First-principles data

the gas-phase oxidative addition Ir(acac)(CO) + SiH4 → IrH(SiH3)(acac)(CO) (acac: acetylacetonate) was studied in ωB97X-D3(BJ), where its Hirshfeld charge of the iridium atom in the product equals 0.13 e.